First-principles data

W_6/Si(100)-p(2×2), clean, asymmetric dimers, lowest form found, unreacted with the surface / HSE06+D3(BJ)//r2SCAN+rVV10 (remark: the same calculation in r2SCAN+rVV10 missed its lab check; may include a change of the surface itself; an atom lies within the surface; rests on an intact structure that is metastable against reacting with the surface; the program warned about an electronic state) / energy released per atom when isolated adatoms aggregate into the cluster (positive if exothermic) 1.11 eV